Calculated properties

Calculations on RuTa3S6 [P6322] with r2SCAN yield a net magnetic moment μ of 0.00 μB/atom.
With HSE06, we obtain for NiO(OH) [Cmc21] a net magnetic moment μ of 0.00 μB/atom.
Calculations on Li2CdSi [R-3m] with r2SCAN yield a net magnetic moment μ of 0.00 μB/atom.
Calculations on CsPdF3 [Pm-3m] with HSE06 yield a net magnetic moment μ of 0.00 μB/atom.
With r2SCAN+U, we obtain for Mn2FeMoO6 [R3] a net magnetic moment μ of 0.60 μB/atom.
Calculations on Cr4AlB4 [Immm] with PBE yield a net magnetic moment μ of 0.00 μB/atom.
Calculations on TiNiAs [Pnma] with r2SCAN+rVV10 yield a net magnetic moment μ of 0.00 μB/atom.
Calculations on TlIn3Se4 [P4/nbm] with PBEsol yield a net magnetic moment μ of 0.00 μB/atom.
Calculations on Sr2MnSbO6 [I4/m] with r2SCAN+U+rVV10 yield a net magnetic moment μ of 0.40 μB/atom.
With r2SCAN+U+rVV10, we obtain for MnRuBr5 [C2/m] a net magnetic moment μ of 0.57 μB/atom.
With r2SCAN, we obtain for K2CdGe [Cmcm] a net magnetic moment μ of 0.00 μB/atom.
With HSE06, we obtain for K7As3 [P-6m2] a net magnetic moment μ of 0.00 μB/atom.
Calculations on U3N4S [R-3m] with r2SCAN yield a net magnetic moment μ of 0.50 μB/atom.
Calculations on Li3Ni4P4 [I4/mmm] with r2SCAN yield a net magnetic moment μ of 0.00 μB/atom.
Calculations on SrNi2Al9 [P6/mmm] with r2SCAN yield a net magnetic moment μ of 0.00 μB/atom.
With r2SCAN+rVV10, we obtain for Cu2BI5 [C2] a net magnetic moment μ of 0.00 μB/atom.